compound, space group, theory, position of the reflectivity dip [nm], R at the reflectance dip [%]
BaNiCuP2, I-4m2, r2SCAN, 470, 26
YScRh, P-62m, r2SCAN, 620, 41
Sr2InSn, P4/mmm, r2SCAN, 490, 44
In3Se2S2, C2/m, r2SCAN+rVV10, 720, 14
Sc2AuGa, Fm-3m, r2SCAN, 610, 40
HfTa3C4, Pm-3m, r2SCAN, 450, 26
BaSrPdPt, Amm2, r2SCAN, 400, 40
Cu2PdTe4, Imma, r2SCAN, 620, 58